Pt2 Sn2 Y1 (P-3m1); r²SCAN; volume per atom: 22.7 Å³/atom
rock-salt RbCl (Fm-3m); HSE06; computed direct band gap: 6.35 eV; vs measured: band gap 8.29 eV
Au2 C1 Ti2 (P-3m1), face: (0 0 1); a learned potential, on slabs that it relaxed and DFT didn't; average surface energy of the equilibrium crystal shape from slabs relaxed with a machine-learned potential rather than DFT: 1.61 J m-2; relative area of the predominant {hkl} family on the equilibrium crystal shape (ECS), from MLIP-optimized slabs without DFT reoptimization: 32 %; equilibrium morphology flatness from MLFF-optimised slabs without DFT re-optimisation: 1.51; equilibrium crystal shape (ECS) elongation from MLFF-relaxed slabs without DFT relaxation: 1; Wulff shape sphericity (MLIP-relaxed slabs, no DFT relaxation): 0.87; Wulff area fraction of {001} from slabs relaxed with a machine-learned potential and not with DFT: 32 %
Li3 Mg2 Sb1 Te2 (I-4m2); HSE06; computed direct band gap: 2.76 eV
zircon-type TaBO4; an optimally tuned hybrid (PBE-based, with a spin-orbit correction); excess of the minimum direct energy gap over Eg as predicted by the optimally tuned hybrid: 0.05 eV
Bi1 Nb1 Ta2(001) slab (P4/mmm); r²SCAN+rVV10; surface formation energy: 0.40 J m-2
Fe1 Pd1 Sb1 (P4/nmm); r²SCAN; volume per atom: 17.1 Å³/atom
hcp Cd(0001) slab (P6_3/mmc); r²SCAN; vacuum work function: 3.91 eV; vs measured: Cd (P63/mmc): work function 4.1 eV (value at 0 K)
Rh3 Te8 (P2/m); PBEsol; volume per atom: 24.9 Å³/atom
Ag2 O4 Ti1 Zn1 (C2/m); r²SCAN+rVV10; magnetic moment per atom: 0.00 μB/atom
Pd1 Ra1 Zn1(10-10) slab (P6_3/mmc); r²SCAN; surface formation energy: 0.63 J m-2
tetragonal BiOCl; DD-r²SCANH with spin-orbit coupling; offset of the lowest direct gap above the band gap computed with DD-r²SCANH: 0.49 eV
Sc2AlF9 (P-3m1), (10-10) surface; r²SCAN (remark: may be polar); surface formation energy: 2.31 J m-2
Bi1 Ca1 Cl1 O2 (P2_1/m); r²SCAN+rVV10; largest principal effective mass of holes: 2.62 m_e; energy separation to the next band at the valence band maximum: 0.54 eV; closest approach in energy of the next band to the lowest conduction band in the vicinity of the CBM: 0.39 eV; minimum splitting between the top two valence bands near the VBM: 0.27 eV
CrFeP2 (P63/mmc); r²SCAN; volume per atom: 12.3 Å³/atom
Cu4 La3 Pb4(011) slab (Immm); PET-MAD; transition-state energy for H2 dissociation (MLIP energies and geometries): 0.36 eV; E_ads(H2, molecular) (MLIP energies and geometries): -0.17 eV; co-adsorption energy of neighbouring H2 fragments from a machine-learning interatomic potential at its own optimised geometries: 0.04 eV
O2 Sn1 (C2/m); r²SCAN; crystal density: 6.53 g/cm³; signed distance to the hull of all other phases (positive above): 67 meV atom⁻¹; cohesive energy: 4.78 eV atom⁻¹; vs measured: O2 Sn1 (P42/mnm): density 7 g/cm³ (288 to 298 K), cohesive energy 1381.1 kJ/mol, or 4.7714 eV per atom (standard enthalpy of atomisation at 298 K)
Cs2 Mg2 O12 S3 (P3); DD-r²SCANH with spin-orbit coupling; computed band gap: 8.84 eV
Ca1 Ge1 Pt1 (Pnma); r²SCAN; crystal density: 8.69 g/cm³; signed distance to the hull of all other phases (positive above): -19 meV atom⁻¹; cohesive energy: 4.86 eV atom⁻¹; density of states at the Fermi level: 0.41 per eV per atom
HfAs2 (Pnma); r²SCAN; crystal density: 9.66 g/cm³; signed distance to the hull of all other phases (positive above): -29 meV atom⁻¹; cohesive energy: 4.88 eV atom⁻¹; density of states at the Fermi level: 0.09 per eV per atom
Ba(OH)2·H2O (Pmc2_1); the Bethe-Salpeter equation (on r²SCAN's bands); Bethe-Salpeter binding energy Eb of the first singlet exciton: 0.869 eV; first bright exciton energy above S1: 0.000 meV; energy spacing from the lowest singlet exciton (S1) to the first nondark one: 0.000 meV; total oscillator strength f_tot of the first bright exciton: 0.19 per nm³; first bright exciton's oscillator strength in its most strongly absorbed polarisation: 0.6 per nm³; singlet–triplet exchange splitting of the lowest exciton: 158.3 meV
Rh3Te4 (C2/m); r²SCAN; crystal density: 8.75 g/cm³; signed distance to the hull of all other phases (positive above): -11 meV atom⁻¹; cohesive energy: 4.06 eV atom⁻¹; density of states at the Fermi level: 0.41 per eV per atom
0.5 um In4AsP3 (dopant conc. 5E+16 cm-3); band-to-band tunnelling in the simulated diode, from HSE06-matched PBE bands; base-10 logarithm of the tunnel current density at breakdown: -2.60 A/cm²
SiEt3(SMe), 300 °C; B3LYP-D3(BJ) energies with OrbMol vibrations in transition-state theory; log₁₀ of the selectivity S for oxide: -0.90
B6 Mo1 Ta1 Ti1 (R3m); r²SCAN; magnetic moment per atom: 0.00 μB/atom
Cl6 Cu1 Nb1 (Cm); r²SCAN+rVV10; volume per atom: 23.8 Å³/atom
In1 Sc2 Se4 Tl1 (R-3m), without spin polarization; r²SCAN+rVV10; formation energy per atom: -1.40 eV atom⁻¹
Ir1 Lu1 Po1(111) slab (F-43m); r²SCAN+rVV10; surface formation energy: 1.40 J m-2
HfO2: polar orthorhombic HfO2 with 1 Sr and 2 H added, and 1 Hf and 1 O removed, in charge state +1, structure 857c56; PBEsol; E − E_start: 0.49 eV
Tc1 W1 Zr2(311) slab (Fm-3m); r²SCAN+rVV10; surface formation energy: 2.22 J m-2
ZnSc2Al2O7 (R3m), (10-11) surface; r²SCAN; surface formation energy: 1.38 J m-2
F1 Tl1 (Pbcm); r²SCAN+rVV10; formation energy per atom: -1.89 eV atom⁻¹; vs measured: formation enthalpy -324.7 kJ/mol (298 K)